Formula; Space group; Method; Remark; Mixing enthalpy with respect to Im-3m Mn5Ge3 and Im-3m Fe5Ge3 [meV per atom]
Fe3Mn2Ge3; R-3m; LDA; doubtful: it includes the strain energy of another functional's geometry; -45.20